DFT results

the gas-phase reaction BCl2I → BCl2 + I was studied in r2SCAN-D4//PBE0-D3(BJ) (remark: not checked against measurements), where its bond dissociation enthalpy at 298 K equals 315.0 kJ/mol.

the gas-phase reaction SiMe3(SMe) → SiMe3 + SMe was studied in ωB97M-V//PBE0-D3(BJ) (remark: not checked against measurements), where its bond dissociation enthalpy at 298 K equals 380.8 kJ/mol, its Gibbs energy of reaction at 298 K and 1 bar equals 332 kJ/mol, its Gibbs energy of reaction at 500 K and 1 bar equals 297 kJ/mol and its Gibbs energy of reaction at 700 K and 1 bar equals 263 kJ/mol.

the gas-phase reaction AlMe2Cl(NH2Me) → AlMe2Cl + MeNH2 was studied in CCSD(T)//PBE0-D3(BJ), where its bond dissociation enthalpy at 298 K equals 129.7 kJ/mol.

the gas-phase reaction Mg(acac)2(C2H4) → Mg(acac)2 + C2H4 (acac: acetylacetonato) was studied in PBE0-D3(BJ) (remark: not checked against measurements; a ligand is only loosely held), where its bond dissociation enthalpy at 298 K equals 12.9 kJ/mol and its reaction entropy at 298 K and 1 bar equals 118 J/(mol K).

the gas-phase reaction GeMe3(NEtMe) → GeMe2(NEtMe) + Me was studied in r2SCAN-D4//PBE0-D3(BJ), where its bond dissociation enthalpy at 298 K equals 290.3 kJ/mol.

Within ωB97M-V//PBE0-D3(BJ), the gas-phase reaction Sn(NMe2)(OiPr)3 → Sn(OiPr)3 + NMe2 (remark: not checked against measurements) is found to have a bond dissociation enthalpy at 298 K of 248.1 kJ/mol, a Gibbs energy of reaction at 298 K and 1 bar of 192 kJ/mol, a Gibbs energy of reaction at 500 K and 1 bar of 152 kJ/mol and a Gibbs energy of reaction at 700 K and 1 bar of 114 kJ/mol.

the gas-phase reaction TiMe(NMe2)3 → Ti(NMe2)3 + Me was studied in PBE0-D3(BJ), where its bond dissociation enthalpy at 298 K equals 262.9 kJ/mol and its reaction entropy at 298 K and 1 bar equals 157 J/(mol K).

Within ωB97M-V//PBE0-D3(BJ), the gas-phase reaction HfCp2(NMe2)2 → HfCp2(NMe2) + NMe2 (remark: not checked against measurements) is found to have a bond dissociation enthalpy at 298 K of 311.3 kJ/mol, a Gibbs energy of reaction at 298 K and 1 bar of 251 kJ/mol, a Gibbs energy of reaction at 500 K and 1 bar of 211 kJ/mol and a Gibbs energy of reaction at 700 K and 1 bar of 172 kJ/mol.

Within CCSD(T)//PBE0-D3(BJ), the gas-phase reaction LaBr3 → LaBr2 + Br (remark: not checked against measurements) is found to have a bond dissociation enthalpy at 298 K of 449.2 kJ/mol.

Within r2SCAN-D4//PBE0-D3(BJ), the gas-phase reaction Cr(C2H4)(CO)5 → Cr(C2H4)(CO)4 + CO (remark: this method missed its lab check) is found to have a bond dissociation enthalpy at 298 K of 153.4 kJ/mol.

the gas-phase reaction SbBr3 → SbBr2 + Br was studied in ωB97M(2)//PBE0-D3(BJ), where its bond dissociation enthalpy at 298 K equals 268.0 kJ/mol.

Within ωB97M-V//PBE0-D3(BJ), the gas-phase reaction Rh(acac)(C4H6) → Rh(acac) + butadiene (C4H6: butadiene, acac: acetylacetonato) (remark: not checked against measurements; unsure, as CCSD(T) disagrees; spin-contaminated; a ground state's spin is unsure) is found to have a bond dissociation enthalpy at 298 K of 285.5 kJ/mol, a Gibbs energy of reaction at 298 K and 1 bar of 227 kJ/mol, a Gibbs energy of reaction at 500 K and 1 bar of 187 kJ/mol and a Gibbs energy of reaction at 700 K and 1 bar of 146 kJ/mol.

Within PBE0-D3(BJ), the gas-phase reaction RuI → Ru + I (remark: not checked against measurements; spin-orbit coupling is treated only roughly) is found to have a bond dissociation enthalpy at 298 K of 251.9 kJ/mol and a reaction entropy at 298 K and 1 bar of 98 J/(mol K).

the gas-phase reaction MoO2(acac)2 → MoO2(acac) + acac (acac: acetylacetonato) was studied in r2SCAN-D4//PBE0-D3(BJ) (remark: not checked against measurements), where its bond dissociation enthalpy at 298 K equals 323.2 kJ/mol.

the gas-phase reaction Al(dmae)3 → Al(dmae)2 + dmae (dmae: 2-dimethylaminoethoxo) was studied in ωB97M(2)//PBE0-D3(BJ) (remark: not checked against measurements), where its bond dissociation enthalpy at 298 K equals 517.3 kJ/mol.

the gas-phase reaction GaCl(OH)2 → GaCl(OH) + OH was studied in ωB97M-V//PBE0-D3(BJ) (remark: not checked against measurements), where its bond dissociation enthalpy at 298 K equals 415.1 kJ/mol, its Gibbs energy of reaction at 298 K and 1 bar equals 367 kJ/mol, its Gibbs energy of reaction at 500 K and 1 bar equals 334 kJ/mol and its Gibbs energy of reaction at 700 K and 1 bar equals 301 kJ/mol.

the gas-phase reaction SiH2(NHtBu)2 → SiH2(NHtBu) + NHtBu was studied in ωB97M-V//PBE0-D3(BJ) (remark: not checked against measurements), where its bond dissociation enthalpy at 298 K equals 425.4 kJ/mol, its Gibbs energy of reaction at 298 K and 1 bar equals 363 kJ/mol, its Gibbs energy of reaction at 500 K and 1 bar equals 319 kJ/mol and its Gibbs energy of reaction at 700 K and 1 bar equals 274 kJ/mol.

the gas-phase reaction TiCp(OtBu)3 → TiCp(OtBu)2 + OtBu was studied in r2SCAN-D4//PBE0-D3(BJ) (remark: not checked against measurements), where its bond dissociation enthalpy at 298 K equals 358.2 kJ/mol.

Within r2SCAN-D4//PBE0-D3(BJ), the gas-phase reaction InMe2Br → InMeBr + Me (remark: not checked against measurements) is found to have a bond dissociation enthalpy at 298 K of 232.2 kJ/mol.

Within ωB97M(2)//PBE0-D3(BJ), the gas-phase reaction Ir(C5Me5)(CO)2 → Ir(CO)2 + C5Me5 (remark: not checked against measurements; far from the other functionals; spin-orbit coupling is treated only roughly) is found to have a bond dissociation enthalpy at 298 K of 433.4 kJ/mol.

Within ωB97M-V//PBE0-D3(BJ), the gas-phase reaction Fe(C2H4)(CO)4 → Fe(CO)4 + C2H4 (remark: this method missed its lab check; unsure, as CCSD(T) disagrees; a ground state's spin is unsure) is found to have a bond dissociation enthalpy at 298 K of 112.8 kJ/mol, a Gibbs energy of reaction at 298 K and 1 bar of 56 kJ/mol, a Gibbs energy of reaction at 500 K and 1 bar of 17 kJ/mol and a Gibbs energy of reaction at 700 K and 1 bar of -21 kJ/mol.

Within ωB97M(2)//PBE0-D3(BJ), the gas-phase reaction ZrCl3(OiPr) → ZrCl2(OiPr) + Cl (remark: not checked against measurements) is found to have a bond dissociation enthalpy at 298 K of 484.8 kJ/mol.

the gas-phase reaction MoF5(SMe) → MoF5 + SMe was studied in CCSD(T)//PBE0-D3(BJ) (remark: not checked against measurements), where its bond dissociation enthalpy at 298 K equals 133.6 kJ/mol.

the gas-phase reaction WCl5(NHtBu) → WCl5 + NHtBu was studied in ωB97M-V//PBE0-D3(BJ) (remark: not checked against measurements; unsure, as CCSD(T) disagrees; spin-orbit coupling is treated only roughly), where its bond dissociation enthalpy at 298 K equals 186.9 kJ/mol, its Gibbs energy of reaction at 298 K and 1 bar equals 130 kJ/mol, its Gibbs energy of reaction at 500 K and 1 bar equals 90 kJ/mol and its Gibbs energy of reaction at 700 K and 1 bar equals 51 kJ/mol.